PBE0-D3(BJ) run on gas-phase reaction BiH2(nPr) → BiH2 + nPr finished: Bi-C bond distance to the departing ligand in the reactant complex = 2.261 Å, Σ(Wiberg-Mayer bond orders) to the leaving ligand = 0.95, relaxed force constant of the bond that breaks = 173 N/m, Bader charge of the leaving ligand in the reactant = -0.26 e, non-ZPE-corrected dissociation energy to fragments in their unrelaxed geometries = 240 kJ/mol